Computed values

A defect pair of substitutional Ga on the Si site and substitutional vanadium on the Si site in 4H-SiC (space group P6_3mc) (at the h site of Si and the k site of Si, spin moment 1 μB in charge state -1 and 2 μB in charge state -2) was studied in HISS + one-dimensional multiphonon theory with HSE06 coupling (remark: the pair isn't bound at some charges; such values missed their lab check badly, and real capture can be far faster), where its direct multiphonon capture cross-section at 300 K (electron capture at charge -1) equals 2.2e-19 cm².
Within HISS + one-dimensional multiphonon theory with HSE06 coupling, Ti_Hf-N_i in monoclinic HfO2 (total magnetic moment 1 μB for q = -2 and 0 μB for q = -3, metastable configuration at q = -2) (remark: one charge is never the lowest (negative U); the same atoms are lower as another defect; such values missed their lab check badly, and real capture can be far faster) is found to have a direct multiphonon capture cross-section at 300 K (electron capture at charge -2) of 8.3e-24 cm².
Within HISS + one-dimensional multiphonon theory with HSE06 coupling, Hf_Si-Mg_Si in β-Si3N4 (space group P6_3/m) (total magnetic moment 1 μB for q = +1 and 0 μB for q = 0, metastable configuration at q = 0) (remark: from an extrapolated curve; near or past the s-wave limit, so it only shows fast capture; such values missed their lab check badly, and real capture can be far faster) is found to have a direct multiphonon capture cross-section at 300 K (hole capture at charge 0) of 5.7e-14 cm².
Within HSE06 + one-dimensional multiphonon theory, the Cu_Ge defect in argutite (GeO2) (net spin moment: 3 μB for charge 0, 2 μB for charge -1) (remark: from an extrapolated curve; near or past the s-wave limit, so it only shows fast capture; such values missed their lab check badly, and real capture can be far faster) is found to have a direct multiphonon capture cross-section at 300 K (hole capture at charge -1) of 6.1e-14 cm², a direct multiphonon capture cross-section at 150 K (hole capture at charge -1) of 5.4e-14 cm², a direct multiphonon capture cross-section at 450 K (hole capture at charge -1) of 7.4e-14 cm², a direct multiphonon capture coefficient at 300 K (hole capture at charge -1) of 6.3e-07 cm³/s and an activation energy of the capture cross-section near 300 K (hole capture at charge -1) of 0.01 eV.
N_O-V_In in cubic In2O3 (on In bonded to 6 O at 2.19 Å on average, magnetization 0 μB per cell at charge +2 and 1 μB per cell at charge +1) was studied in DD-r2SCAN + one-dimensional multiphonon theory with HSE06 coupling (remark: it has rearranged away from the named sites; one charge is never the lowest (negative U); the host also self-traps holes; the repulsion is overstated; such values missed their lab check badly, and real capture can be far faster), where its direct multiphonon capture cross-section at 300 K (hole capture at charge +1) equals 2.4e-24 cm².
Within DD-r2SCAN + one-dimensional multiphonon theory with HSE06 coupling, the Cu_Ti defect in antiferrodistortive SrTiO3 (net spin moment: 0 μB for charge +1, 1 μB for charge 0) (remark: a lower electronic state was found; depends on the cell's size; may include a distortion of the host itself; such values missed their lab check badly, and real capture can be far faster) is found to have a direct multiphonon capture cross-section at 300 K (hole capture at charge 0) of 3.8e-16 cm².
Within r2SCAN + one-dimensional multiphonon theory with HSE06 coupling, Mg_Ga-V_Ga in wurtzite GaN (net spin moment: 1 μB for charge +1, 0 μB for charge 0) (remark: the spin is unsure; other routes probably dominate; depends on where the coupling is taken; such values missed their lab check badly, and real capture can be far faster) is found to have a direct multiphonon capture cross-section at 300 K (electron capture at charge +1) of 8.1e-24 cm².
Within r2SCAN + one-dimensional multiphonon theory with HSE06 coupling, C on O's site next to interstitial Li in alpha-quartz SiO2 (space group P3221) (net spin 2 μB at charge +1 and 1 μB at charge 0, in a metastable form at charge 0) (remark: the pair isn't bound at some charges; such values missed their lab check badly, and real capture can be far faster) is found to have a direct multiphonon capture cross-section at 300 K (hole capture at charge 0) of 4.2e-18 cm².
Within HISS + one-dimensional multiphonon theory with HSE06 coupling, the Tc_Zr defect in monoclinic ZrO2 (net spin moment: 2 μB for charge +1, 3 μB for charge 0) (remark: from an extrapolated curve; other routes probably dominate; such values missed their lab check badly, and real capture can be far faster) is found to have a direct multiphonon capture cross-section at 300 K (electron capture at charge +1) of 4.8e-23 cm².
Rh on In's site in zinc-blende InP (space group F-43m) (net spin 1 μB at charge +1 and 2 μB at charge 0) was studied in r2SCAN + one-dimensional multiphonon theory with HSE06 coupling (remark: the spin is unsure; from an extrapolated curve; other routes probably dominate; such values missed their lab check badly, and real capture can be far faster), where its direct multiphonon capture cross-section at 300 K (electron capture at charge +1) equals 8.3e-23 cm².
Within HISS + one-dimensional multiphonon theory with HSE06 coupling, N_O-V_Ga in β-Ga2O3 (with the Ga site 4-coordinated by O (⟨d⟩ = 1.84 Å) and the O site 3-coordinated by Ga (⟨d⟩ = 1.87 Å), net spin moment 0 μ_B at q = +2, 1 μ_B at q = +1) (remark: one charge is never the lowest (negative U); the same atoms are lower as another defect; it has rearranged away from the named sites; the host also self-traps holes; the repulsion is overstated; depends on where the coupling is taken; such values missed their lab check badly, and real capture can be far faster) is found to have a direct multiphonon capture cross-section at 300 K (hole capture at charge +1) of 1.2e-23 cm².
The Si_i defect in diamond cubic Si (space group Fd-3m) (net spin moment: 0 μB for charge +2, 1 μB for charge +1) was studied in HISS + one-dimensional multiphonon theory with HSE06 coupling (remark: one charge is never the lowest (negative U); from an extrapolated curve; such values missed their lab check badly, and real capture can be far faster), where its direct multiphonon capture cross-section at 300 K (electron capture at charge +2) equals 3.7e-14 cm².
Within r2SCAN + one-dimensional multiphonon theory with HSE06 coupling, the Ti_Cd defect in zinc-blende CdTe (space group F-43m) (net spin moment: 1 μB for charge +1, 2 μB for charge 0) (remark: other routes probably dominate; such values missed their lab check badly, and real capture can be far faster) is found to have a direct multiphonon capture cross-section at 300 K (electron capture at charge +1) of 1.1e-17 cm².
Within r2SCAN + one-dimensional multiphonon theory with HSE06 coupling, the N_O defect in C-type Y2O3 (net spin moment: 1 μB for charge 0, 0 μB for charge -1) (remark: the host also self-traps holes; other routes probably dominate; such values missed their lab check badly, and real capture can be far faster) is found to have a direct multiphonon capture cross-section at 300 K (hole capture at charge -1) of 3.5e-16 cm².
Mg on Ti's site in anatase TiO2 (space group I41/amd) (net spin 1 μB at charge -1 and 0 μB at charge -2) was studied in DD-r2SCAN + one-dimensional multiphonon theory with HSE06 coupling (remark: one charge is never the lowest (negative U); the host also self-traps holes; from an extrapolated curve; near or past the s-wave limit, so it only shows fast capture; such values missed their lab check badly, and real capture can be far faster), where its direct multiphonon capture cross-section at 300 K (hole capture at charge -2) equals 9.3e-14 cm².
Within HISS + one-dimensional multiphonon theory with HSE06 coupling, Li_Zn-V_In in InGaZnO4 (space group P2/m) (with an ordered cation distribution, In sublattice site surrounded by 6 O at 2.19 Å on average, net spin moment 1 μB when the charge is -1 and 2 μB when it is -2, in a metastable geometry when it is -1) (remark: may be a broken-symmetry spin state; one charge is never the lowest (negative U); the carrier's state changes on the way, so the curve is extrapolated; the carrier changes its orbital on the way; from an extrapolated curve; such values missed their lab check badly, and real capture can be far faster) is found to have a direct multiphonon capture cross-section at 300 K (electron capture at charge -1) of 2e-20 cm².
Within r2SCAN + one-dimensional multiphonon theory with HSE06 coupling, the Mn_Al defect in wurtzite AlN (space group P6_3mc) (net spin moment: 2 μB for charge +2, 3 μB for charge +1) (remark: the carrier changes its orbital on the way; other routes probably dominate; such values missed their lab check badly, and real capture can be far faster) is found to have a direct multiphonon capture cross-section at 300 K (hole capture at charge +1) of 8.3e-22 cm².
Within HISS + one-dimensional multiphonon theory with HSE06 coupling, the Fe_Al defect in rhombohedral LaAlO3 (space group R-3c) (net spin moment: 3 μB for charge +2, 2 μB for charge +1) (remark: the spin is unsure; such values missed their lab check badly, and real capture can be far faster) is found to have a direct multiphonon capture cross-section at 300 K (hole capture at charge +1) of 6.3e-18 cm².
The Sc_Ce defect in cubic CeO2 (net spin moment: 2 μB for charge +1, 1 μB for charge 0) was studied in DD-r2SCAN + one-dimensional multiphonon theory with HSE06 coupling (remark: the same atoms are lower as another defect; the carrier changes its orbital on the way; from an extrapolated curve; such values missed their lab check badly, and real capture can be far faster), where its direct multiphonon capture cross-section at 300 K (hole capture at charge 0) equals 1.9e-14 cm².
F on O's site next to interstitial H in HfZrO4 (space group Pc) (on the O site with 1 Hf + 2 Zr neighbours at a mean 2.11 Å, net spin 0 μB at charge +2 and 1 μB at charge +1) was studied in HISS + one-dimensional multiphonon theory with HSE06 coupling (remark: one charge is never the lowest (negative U); the pair isn't bound at some charges; from an extrapolated curve; near or past the s-wave limit, so it only shows fast capture; such values missed their lab check badly, and real capture can be far faster), where its direct multiphonon capture cross-section at 300 K (electron capture at charge +2) equals 4.5e-13 cm².
The Li_Al defect in sapphire (Al2O3) (net spin moment: 1 μB for charge -1, 0 μB for charge -2) was studied in HSE06 + one-dimensional multiphonon theory (remark: the carrier changes its orbital on the way; from an extrapolated curve; near or past the s-wave limit, so it only shows fast capture; such values missed their lab check badly, and real capture can be far faster), where its direct multiphonon capture cross-section at 300 K (hole capture at charge -2) equals 1.8e-13 cm², its direct multiphonon capture cross-section at 150 K (hole capture at charge -2) equals 3.4e-13 cm², its direct multiphonon capture cross-section at 450 K (hole capture at charge -2) equals 1.2e-13 cm², its direct multiphonon capture coefficient at 300 K (hole capture at charge -2) equals 1.4e-06 cm³/s and its activation energy of the capture cross-section near 300 K (hole capture at charge -2) equals -0.02 eV.
Within HISS + one-dimensional multiphonon theory with HSE06 coupling, Se on Zn's site in zinc-blende ZnSe (space group F-43m) (net spin 0 μB at charge +2 and 1 μB at charge +1) (remark: a lower electronic state was found; the carrier changes its orbital on the way; from an extrapolated curve; other routes probably dominate; such values missed their lab check badly, and real capture can be far faster) is found to have a direct multiphonon capture cross-section at 300 K (electron capture at charge +2) of 2.3e-21 cm².
Within HISS + one-dimensional multiphonon theory with HSE06 coupling, the H_i defect in MgO (space group Fm-3m) (net spin moment: 1 μB for charge 0, 0 μB for charge -1) (remark: one charge is never the lowest (negative U); such values missed their lab check badly, and real capture can be far faster) is found to have a direct multiphonon capture cross-section at 300 K (electron capture at charge 0) of 1.7e-14 cm².
Within r2SCAN + one-dimensional multiphonon theory with HSE06 coupling, Sn_C-H_i in cubic diamond (C) (net spin moment: 1 μB for charge 0, 0 μB for charge -1) (remark: the pair isn't bound at some charges; from an extrapolated curve; other routes probably dominate; such values missed their lab check badly, and real capture can be far faster) is found to have a direct multiphonon capture cross-section at 300 K (electron capture at charge 0) of 1.9e-19 cm².